{"formula": "gold (Au)", "sg": "Fm-3m", "case": "Re replacing Au at the peak of the γ-surface path for a 1/6[11-2] displacement on (111)", "xc": "r2SCAN", "rhenium Bader net charge at the nearest site to the fault plane [e]": 0.74, "shortest interatomic distance from Re at the site adjacent to the fault plane (closest site) [angstrom]": 2.807, "net atomic charge of Re from Bader analysis, far from the fault [e]": 0.73, "d_NN(Re) far from the fault [angstrom]": 2.871, "relaxation volume far from the fault [Å3]": -1.8}
{"formula": "silver atom replacing aluminum at the Σ3 [1-10](112) symmetric tilt grain boundary in RuAl of CsCl type", "case": "most favorable segregation site, 1 solute per 0.87 nm²", "xc": "r2SCAN", "remark": "a lower, rearranged form isn't counted; the host has moments that may be an artifact", "minimum Ag-Al distance from the solute [angstrom]": 2.55, "minimum Ag-Ru distance from the solute [angstrom]": 2.63, "Bader charge on the Ag solute atom [e]": -0.39, "Hirshfeld magnetic moment of the Ag solute [Bohr magnetons]": 0.00, "volume of the Voronoi polyhedron around the Ag solute [Å3]": 14.3}
{"formula": "clean (0001) surface of ruthenium", "case": "surface Ru atom (bonded to H and 9 Ru; level with the adsorbate-free surface's top heavy atom; one of 4 alike) beside reacted H2 (split into 2 × H (on Ru)), adsorption density 0.99 nm⁻²", "xc": "r2SCAN+rVV10", "remark": "other products may be lower", "r(Ru-H) [angstrom]": 1.88, "d_min(Ru–Ru) [angstrom]": 2.59, "upper end of the Ru–Ru bond-length range [angstrom]": 2.73}
{"formula": "face-centred cubic Ir(111) contact with a 15-atomic-layer rocksalt-structure TaN(111) interlayer, Ta-terminated", "case": "bottom-to-top order, 4:3:4 commensurate interface supercell (surface cells per layer), max. strain 0.7%, layer-to-layer twist of close-packed rows 30°, then 30°, top and bottom electrodes aligned", "xc": "r2SCAN", "remark": "an idealized interface; a lower structure may exist", "net charge per unit area of the bottom Ir from Bader analysis [e/nm²]": -7.6, "net Bader charge of the TaN normalised by interface area [e/nm²]": 15.2, "net Bader charge of the upper Ir normalised to interface area [e/nm²]": -7.6}
{"formula": "H3PO4-induced Si–N bond scission at the Si(NH2)2-NH unit of the silicon nitride model ring Si(NH2)2NH(SiH2NH)2 in water", "case": "1 M etchant, 3 more waters treated explicitly, associative channel", "xc": "r2SCAN-D4/SMD//B3LYP-D4", "remark": "this method missed its lab check; the change with temperature is unreliable; ωB97M-V's Si-N barriers are far below those from measured etch rates", "log₁₀(k_TST/s⁻¹) per bond (80 °C, [etchant] = 1 M)": 9.8, "log₁₀(k_TST/s⁻¹) per bond (160 °C, [etchant] = 1 M)": 9.2}
{"formula": "gas-phase dissociative electron attachment e⁻ + SiCpCl2 → SiCl2 + Cp⁻", "xc": "r2SCAN-D4//ωB97X-D3(BJ)", "remark": "not checked against measurements", "thermochemical onset at 0 K [eV]": -0.29}
{"formula": "Cr atom adsorbed on free-standing graphene containing a divacancy with 4 O-for-C substitutions around its edge", "case": "adsorbed state, 70-atom supercell of the sheet", "xc": "r2SCAN+rVV10", "E_vac − E_F on the atom's side [eV]": 3.54}
{"formula": "gas-phase reaction SiI3 → SiI2 + I", "xc": "PBE0-D3(BJ)", "R(Si-I_LG) in the reactant, LG = leaving group [angstrom]": 2.445, "total Wiberg-Mayer bond order to the leaving ligand": 1.05, "relaxed force constant of the bond that breaks [N/m]": 167, "QTAIM charge of the leaving ligand in the reactant [e]": -0.48, "D_e to unrelaxed fragments [kJ/mol]": 204}
{"formula": "diamond cubic silicon", "sg": "Fd-3m", "case": "Ge–vacancy pair (V(Si)–Ge(Si)), total spin moment of 1 μB in the -1 charge state and 0 μB in the -2 charge state, with a metastable structure in the -1 charge state", "xc": "HISS", "remark": "one vibration describes it poorly; such values missed their lab check", "Huang–Rhys factor for lattice relaxation after the charge-state change -2 → -1, evaluated in charge state -1": 28, "ħω_eff, charge state q = -1, along the -1/-2 configuration coordinate [meV]": 16, "Huang–Rhys factor for lattice relaxation after the charge-state change -1 → -2, evaluated in charge state -2": 17, "ħω_eff, charge state q = -2, along the -1/-2 configuration coordinate [meV]": 18, "emission linewidth at 0 K for hole capture by the -2 charge state [eV]": 0.07}
{"formula": "reconstructed hydroxylated hexagonal La2O3(0001) with OH groups after adsorption of 1.7 HF/nm²", "case": "surface area of 1.20 nm² per cell", "xc": "r2SCAN+rVV10", "remark": "a rebuilt layer, which a real surface needn't reach", "number of back bonds broken in the simulation cell": 5}
{"formula": "gas-phase reaction GaEt3(OMe2) → GaEt3 + Me2O", "xc": "ωB97M(2)//PBE0-D3(BJ)", "remark": "this method missed its lab check", "bond strength as the dissociation enthalpy at T = 298 K [kJ/mol]": 53.4}
{"formula": "Cu2O(100) with bridging OH at an areal density of 5.6/nm², standing in for copper's native oxide", "case": "reaction Ru(EtCp)2 → C14H17Ru* + H* (by C-H scission; Ru(EtCp)2 = bis(ethylcyclopentadienyl)ruthenium) at a full inhibitor layer of aniline (bound by aniline + OH* → C6H6N* + H2O; 4.2 per nm²), 1.43 nm² supercell, gas pressure 10 Pa", "xc": "transition-state theory on rev-vdW-DF2//r2SCAN+rVV10", "remark": "not checked against measurements; a surface atom is drawn up, over an unknown barrier; from a constrained structure, not a true saddle; with estimated vibrations", "Arrhenius activation energy referenced to the adsorbed state at 250 °C [eV]": 3.34, "common logarithm of the forward reaction rate coefficient (per second, from the adsorbed state) at 250 °C": -18.2, "log10 of the reaction probability at 250 °C": -31.6}
{"formula": "cubic zinc telluride", "case": "substitutional Cl on the Te site", "xc": "HSE06", "nearest-neighbor Cl-Zn distance (charge state +1) [angstrom]": 2.52, "off-centre displacement of the Cl atom at charge +1 [angstrom]": 0.25, "nearest-neighbor Cl-Zn distance (charge state -1) [angstrom]": 2.38, "off-centre displacement of the Cl atom at charge -1 [angstrom]": 0.85}
{"formula": "low quartz (silica)", "case": "O–H complex (O(i)–H(i)), charge 0, C1 symmetry, local vibrational mode: the 2nd highest of 2, a bend or wag of H across its bond to O, in a phonon gap", "xc": "PBEsol at r2SCAN's lattice", "remark": "its lab check passed, but had no case like this", "ν_harm [1/cm]": 970}
{"formula": "AlN(10-10), with one OH on each top Al and one H on each top N, after replacing 4.3 OH per nm² by F", "case": "removal of one surface atom as AlF3(g), surface area of 0.93 nm² per cell", "xc": "r2SCAN+rVV10", "remark": "not checked against measurements; an upper bound; the starting surface has a lower form", "lowest-energy removal cost among the sites examined, any ligands taken off the surface [eV]": 7.42}
{"formula": "calcium-doped HfO2 in the polar Pca2_1 phase, Ca on 3.12% of cation sites with compensating V_O on 1.56% of O sites", "case": "Hf31CaO63 SQS (one configuration), (111) film strained biaxially by +2%, collective polarization reversal with role reversal of polar and spacer layers", "xc": "r2SCAN+rVV10", "remark": "not checked against measurements; another path to the same state is lower", "switching barrier E_b [meV per formula unit]": 68.7}
{"formula": "reaction Al(dmap)(CH3)2* → Al(CH3)2* + dmap* on Al/Ni-terminated NiAl(110)", "case": "dmap: 1-dimethylamino-2-propoxide", "xc": "rev-vdW-DF2", "remark": "this method puts whole depositions too far uphill", "surface reaction energy ΔE, each adsorbate in its own cell [eV]": 0.39}
{"formula": "hydroxylated MgO(111) surface (13.1 bridging OH per nm²) after adsorption of 1.1 HF per nm²", "case": "surface area of 0.92 nm² per cell", "xc": "HSE06//r2SCAN+rVV10", "remark": "a rebuilt layer, which a real surface needn't reach", "valence-band maximum (VBM) of the upper half-slab on the absolute vacuum scale [eV]": -5.00, "CBM of the slab's upper half vs. vacuum [eV]": -0.76}
{"formula": "gaseous IrO2I⁻", "case": "doublet, anion of: iododioxoiridium", "xc": "ωB97X-D3(BJ)", "Hirshfeld charge on Ir [e]": 0.14, "Hirshfeld net atomic charge on each oxygen [e]": -0.42, "Hirshfeld charge on I [e]": -0.31, "spin population (Hirshfeld) of the iridium atom": 0.56, "Hirshfeld spin density on each oxygen atom": 0.23, "spin population (Hirshfeld) of the iodine atom": -0.01}
{"formula": "aqueous conversion of [In(NO3)3(H2O)3] (octahedral, singlet, ligand bound by 3 O) to [In(NO3)3(H2O)4] (capped trigonal prismatic, singlet, ligand bound by 3 O)", "case": "balanced by liquid water; ligand, in any protonation state: nitrate", "xc": "LC-ωPBE-D3(BJ)/SMD//B3LYP-D4 with no outer waters", "remark": "not checked against measurements", "Gibbs energy change under standard-state conditions at 25 °C [kJ/mol]": 29.4}
{"formula": "Al2O3/Si(001)", "case": "Al atom (bonded to 4 O at 1.75 to 1.79 Å; 7.2 Å into the amorphous Al2O3 from the interface) in a stack", "xc": "HSE06 ΔSCF", "remark": "atoms' shifts narrowly missed their lab check; one small model of the interface; the frozen core made Al's shifts 12% off in test molecules", "Al 2p binding energy shift relative to the average inside the amorphous Al2O3 [eV]": -0.10}
{"formula": "beta-silicon carbide", "case": "substitutional Nb on the C site, q = +1, Nb displaced from the lattice site after relaxation", "xc": "HSE06 (partly with r2SCAN force constants) + T-matrix", "remark": "not checked against measurements; the defect's scattering is probably a little low; a weak resonance can come from the cell's size; from a small supercell, whose images affect the defect strongly", "resonance frequency for phonon scattering [THz]": 4.2}
{"formula": "bare tungsten(110)", "case": "reaction Ru(EtCp)2 → Ru(EtCp)* + EtCp* (Ru(EtCp)2 = bis(ethylcyclopentadienyl)ruthenium) at a full inhibitor layer of pyridine (bound by pyridine → C5H4N* + ½ H2; 4.7 per nm²), less one molecule per cell,, 1.48 nm² supercell, gas pressure 10 Pa", "xc": "transition-state theory on optB88-vdW//r2SCAN+rVV10", "remark": "not checked against measurements; a spectator ligand has slipped on or left its metal; from a constrained structure, not a true saddle; the inhibitors move aside, over an unknown barrier; the true top may be higher; with estimated vibrations", "common logarithm of the forward reaction rate coefficient (per second, from the adsorbed state) at 250 °C": -15.2}
{"formula": "gaseous [LuBr3]2", "xc": "PBE0-D3(BJ)", "shortest centre–ligand Lu–Br bond length [angstrom]": 2.526, "longest center-to-ligand Lu-Br distance [angstrom]": 2.725, "IAO net atomic charge on the central lutetium atom [e]": 0.94, "net atomic charge of the central lutetium atom by Bader partitioning [e]": 2.02, "interatomic distance between the two central atoms [angstrom]": 3.872}
{"formula": "dissociation of adsorbed CHCHCHCHCH into adsorbed CHCHCHCHC and H on Co(0001)", "xc": "optB88-vdW//rev-vdW-DF2", "remark": "not checked against measurements", "surface reaction energy ΔE, each adsorbate in its own cell [eV]": -0.21}
{"formula": "one Ne atom on free-standing pristine monolayer 1H-WS2", "xc": "rev-vdW-DF2 on r2SCAN+rVV10 geometries", "remark": "r2SCAN+rVV10 missed its lab check on the few such cases measured; partly strain, at r2SCAN+rVV10's lattice constant", "energy of the penetration transition state with respect to the free gas [eV]": 8.85, "energy barrier E_b for crossing the membrane from the physisorption well [eV]": 8.89, "ΔE‡ (in-pore well → highest point of the path through) [eV]": 0.025}
{"formula": "am-InGaZnO4", "case": "O atom (bonded to 1 In, 1 Ga and 2 Zn; to 2 In, 1 Ga and 1 Zn without the defect; 2.69 Å from the defect) at interstitial H (charge -1; as a hydroxyl; nearest metals Zn at 2.4 Å, Ga at 2.7 Å, In at 2.8 Å, In at 2.9 Å and Zn at 3.3 Å)", "xc": "LAK on r2SCAN geometries", "remark": "such values missed their lab check; a learned potential made the glass; metals trap two of the electrons, and in HSE06 such forms are almost never as stable as charge +1; includes a lasting rearrangement of the glass", "¹⁷O quadrupolar coupling constant C_Q [MHz]": -2.89}
{"formula": "hydroxylated monoclinic ZrO2 (-111) slab, 4.5 bridging OH per nm², 3.0 OH per nm² replaced by Cl", "case": "reaction OH(surface) + 1/2 Cl2(g) → Cl(surface) + 1/2 O2(g) + 1/2 H2(g), surface area of 1.33 nm² per cell", "xc": "RPBE//r2SCAN+rVV10", "remark": "not checked against measurements", "mean reaction energy between zero coverage and this coverage [eV]": 1.07}
{"formula": "SiH3N(C(CH3)(NCH3))(CH3) adsorbed on Sc/Si-terminated ScSi(010) (axes c < a < b)", "xc": "rev-vdW-DF2", "longest intra-adsorbate Si-H bond length [angstrom]": 1.69}
{"formula": "molybdenum phosphide (MoP)", "sg": "P-6m2", "case": "free-standing (0001) slab, 1.11 nm thick,, 7 atomic layers, Mo-terminated on both sides, ordered H adlayer of 5.5 atoms/nm² on the top surface, T = 300 K, transport along [1-100]", "xc": "RPBE on rescaled r2SCAN geometries", "remark": "not checked against measurements", "ballistic conductance normalised to width [G₀/nm]": 8.74, "G_ballistic/A [×10¹⁵ S/m²]": 0.604, "ratio of ballistic conductance per cross-sectional area to that of the bulk": 1.01, "conductivity normalised by its bulk value at the same constant τ": 0.484, "ballistic conductance relative to the clean film along the same crystal direction": 0.926}
{"formula": "CHCHCHCHCHC adsorbed on Ru/Si-terminated CsCl-type RuSi(110)", "xc": "r2SCAN+rVV10//rev-vdW-DF2", "remark": "the same calculation in rev-vdW-DF2 missed its lab check", "ΔE_f [CH4(g)/H2(g) reference] [eV]": 7.97}
{"formula": "aqueous [Ga(NH3)4(H2O)2]³⁺ ion", "case": "singlet with an octahedral ligand arrangement", "xc": "B3LYP-D4/C-PCM with no outer waters", "Ga–N distance to coordinated ammonia [angstrom]": 2.054, "Ga–O_w bond distance [angstrom]": 2.121}